Simulation summary

Formula	Space group	Case	Theory	Result
cubic Sc<sub>8</sub>N<sub>7</sub>	No. 225	-	DFT-r2SCAN	density 4.16 g/cm³; energy above competing phases 14 meV/atom; cohesive energy 6.41 eV/atom; states at Fermi level 0.18 per eV per atom
rhombohedral MgHfWO<sub>6</sub>	No. 146	-	DFT-r2SCAN	shear modulus 78 GPa; Young's modulus 196 GPa
hexagonal BaCu<sub>2</sub>	No. 191	(10-11) face	r2SCAN+rVV10	work function 2.7 eV
tetragonal K<sub>2</sub>CdSnTe<sub>4</sub>	No. 121	-	r2SCAN+rVV10	magnetic moment 0.0 μB per atom